[r²SCAN] Rh [Fm-3m], in compression along [111], other stresses relaxed (remark: not checked against measurements; run without spin, though a magnetic state lies lower at the highest stress; in r2SCAN an instability sets in before the peak): first-peak true compressive stress of the perfect crystal = 76.1 GPa, compressive engineering strain at peak stress = 15 %, normalised ideal strength σid/E = 0.158
[HSE06 on r2SCAN geometries] HfO2 [P2_1/c], baddeleyite structure, axes a < b < c, β = 100°, in compression along [100], other stresses relaxed (remark: not checked against measurements): ideal strength in compression (estimated at the strain where the r2SCAN stress peaks) = 18.7 GPa
[HSE06 on r2SCAN geometries] Si3N4 [P63/m], β-Si3N4-type structure, in compression along [10-10], other stresses relaxed (remark: not checked against measurements): ideal strength in compression (estimated at the strain where the r2SCAN stress peaks) = 30.5 GPa
[RPBE] SiC [P6_3mc], 4H polytype, in compression along [10-10], other stresses relaxed (remark: not checked against measurements): first-peak true compressive stress of the perfect crystal = 66.9 GPa, compressive engineering strain at peak stress = 16.8 %